DFT results

compound  symmetry  theory  remark  E_f [eV per atom]
Ba2Cu3AgO4  C2/m  MACE-MPA-0 (machine-learned potential)  -  -1.4
Zn3SSe2  Immm  DFT (PBEsol)  -  -0.5
cubic Hg1 Na2 Te1  Fm-3m, cubic  rMS-RPBEl  -  -0.7
monoclinic ordered Sb2S0.5Se0.5Te2  Pm, monoclinic  rev-vdW-DF2  doubtful: it includes the strain energy of another functional's geometry  -0.2
tetragonal Al2 Ga1 P2 Sb1  I-4m2, tetragonal  PBEsol+D3  -  -0.3
tetragonal Ag1 Bi1 Br5 Cl1 Fr2  I4mm, tetragonal  r2SCAN+D3(BJ)-ATM  -  -1.5
cubic Ag1 Cu1 Sc1 Sn1  F-43m, cubic  SevenNet-l3i5 (machine-learned potential)  -  -0.3
tetragonal Ba1 Ge1 Si2 Zn1  I-4m2, tetragonal  r2SCAN meta-GGA  -  -0.2
tetragonal Be1 Bi4 Si2 Zn1  I-4, tetragonal  DFT (PBEsol)  -  0.3
orthorhombic Ba1 Mg1 Si1  Pnma, orthorhombic  r2SCAN meta-GGA  -  -0.4
monoclinic Br1 S2 Sb2 Sc1 Se2  C2/m, monoclinic  DFT (PBEsol)  -  -0.9
rhombohedral Cl1 Li1 Se1 Zn1  R3m, rhombohedral  DFT (PBEsol)  -  -1.2
tetragonal Ag4 Pt5  I4/mmm, tetragonal  MACE-MPA-0 (machine-learned potential)  -  0.0
ReO3-type CaHfF6  -  DFT-LDA  doubtful: it includes the strain energy of another functional's geometry  -4.0
tetragonal Ba1 Cu2 Mg2  I4/mmm, tetragonal  BEEF-vdW  -  -0.1
hexagonal Au1 Rh3  P-6m2, hexagonal  r2SCAN meta-GGA  -  0.2